Ti5VC6 (P-3m1, No. 164) / r²SCAN-L / electronic DOS in a window of about ±0.4 eV centered on the Fermi energy 0.233 states/eV per atom
MnIr (Pmma, No. 51) / WC / electronic DOS in a window of about ±0.4 eV centered on the Fermi energy 0.779 states/eV per atom / largest atomic spin magnetic moment 1.569 μB
AgMnCdAlO4 (I-4, No. 82) / r²SCAN / electronic DOS in a window of about ±0.4 eV centered on the Fermi energy 0.293 states/eV per atom / electron spin polarization in an energy window around E_F 98.26 % / Γ-point frequency of the computational cell's topmost phonon branch 707.8 cm^-1 / largest atomic spin magnetic moment 4.184 μB / alloy formation enthalpy from the I-42m parent compounds AgCd2AlO4 and AgMn2AlO4 -9.132 meV/atom
Zr2VCr (R-3m) / HISS / electronic DOS in a window of about ±0.4 eV centered on the Fermi energy 0.510 states/eV per atom / electron spin polarization in an energy window around E_F -22.35 % / largest atomic spin magnetic moment 3.840 μB
Pd6In3Tl2Ga (Cmmm, No. 65) / HSE12s / electronic DOS in a window of about ±0.4 eV centered on the Fermi energy 0.276 states/eV per atom
Ta2TiCo9 (P-3m1, No. 164), (0001) biaxial strain, ε = +3% / WC / electronic DOS in a window of about ±0.4 eV centered on the Fermi energy 1.311 states/eV per atom
MnIr3 (P4/mmm, No. 123), (110) biaxial strain, ε_∥ = +2.25%, ε_⊥ = 0 / DFT-LDA (remark: not the ground state) / electronic DOS in a window of about ±0.4 eV centered on the Fermi energy 1.089 states/eV per atom / largest atomic spin magnetic moment 2.206 μB
PdAl2 (Fm-3m) / DFT-LDA (remark: doubtful) / electronic DOS in a window of about ±0.4 eV centered on the Fermi energy 0.333 states/eV per atom
La4PSbBi2 (P2/m, No. 10) / optB88-vdW / electronic DOS in a window of about ±0.4 eV centered on the Fermi energy 0.223 states/eV per atom
ZrMoSn2S8 (C2/m, No. 12) / HSE / electronic DOS in a window of about ±0.4 eV centered on the Fermi energy 0.223 states/eV per atom
Ta4V3 (P6/mmm) / BLYP / electronic DOS in a window of about ±0.4 eV centered on the Fermi energy 1.079 states/eV per atom
YCo (P2_1/m, No. 11) / DFT-LDA / electronic DOS in a window of about ±0.4 eV centered on the Fermi energy 1.177 states/eV per atom